Crystal  Symmetry  Case  Method  Remark  Interstitial N–vacancy binding energy without zero-point correction (positive = attractive) [eV]  Zero-point-corrected vacancy binding energy E_bind of interstitial N (ZPE from r2SCAN, positive when binding is favorable) [eV]
hexagonal rhenium (Re)  P6_3/mmc, #194  one nitrogen atom captured by a single vacancy, N coordinated by 5 Re  PBEsol on rescaled r²SCAN geometries  not checked against measurements  1.01  1.01